Computed values

Task: estimate the PW91 result for α-elemental tin(311) surface (hydrogen-terminated film, 11.8 Å thick).
Answer: calculated band gap 0.2 eV
Measurements on bulk Sn (α (gray tin), Fd-3m) find a band gap of 0.0 eV (zero-gap).

Q: What does HSE06@PBE give for Li2GaAlO4 (C2/m)?
A: The calculated band gap is 6.6 eV.